DFT results

formula	symmetry	functional	net magnetization [μB per atom]
Mn2FeS3	P6322	r2SCAN meta-GGA	0.00